Calculated properties

Task: estimate the HSE06 ΔSCF on r2SCAN+rVV10 geometries result for a surface Hf atom (bonded to 3 F and 4 O, and to O of the adsorbate; 2.7 Å below the adsorbate-free surface's top heavy atom) beside adsorbed atomic O on monoclinic HfO2 (-111) surface after fluorination (18.3 × 10¹⁴ F atoms/cm²) (coverage 0.76 per nm²) (remark: its lab check passed, but had no case like this; the surface is metastable, as it has a lower form; a bond of the surface opens; less sure for a transition metal in a compound).
Answer: XPS chemical shift of Hf 4f7/2 from the substrate component 0.86 eV